First-principles data

trigonal ScInN2 in P3m1, (11-20)-oriented surface, 7.1 Å film / LDA / surface energy per unit area 1.75 J m-2
wurtzite gallium nitride, (10-10)-oriented surface, 11.2 Å film / MACE-MPA-0 (machine-learned potential) / surface energy per unit area 1.50 J m-2
trigonal lanthanum lutetium oxide in P3m1, (11-20)-oriented surface, 3.8 Å film / PBE / surface energy per unit area 0.87 J m-2
trigonal NiAuCu2In2 in P3m1, (11-20)-oriented surface, 8.8 Å film / PBEsol / surface energy per unit area 0.97 J m-2